Simulation summary

We ran ωB97X-D3(BJ) on the transition state of the gas-phase protolysis InCp + HBr → InBr + CpH (via the spin-singlet route) and found that its distance between the In and C atoms of the bond being broken is 2.81 angstrom, its Mayer bond order of the breaking In–C bond is 0.81, its distance between the H and Br atoms of the bond being broken is 1.61 angstrom, its Mayer bond order of the breaking H–Br bond is 0.60, its incipient In–Br bond distance is 3.07 angstrom and its forming-bond In-Br Mayer BO is 0.26.
When the gas-phase conversion of In(CH3O)(CH3)2 to In(CH3O)2(CH3) via protonolysis by CH3OH with release of CH4 is calculated with ωB97X-D3(BJ), the distance between the In and C atoms of the reacting bond in the first reactant is 2.13 angstrom, the Mayer's bond order for the reacting indium-carbon bond in the first-listed reactant is 1.05, the Hirshfeld atomic charge on indium in reactant 1 is 0.66 e, the reacting H-O bond distance in reactant 2 is 0.96 angstrom and the Mayer bond order in reactant 2 of the H–O bond involved in the reaction is 0.98.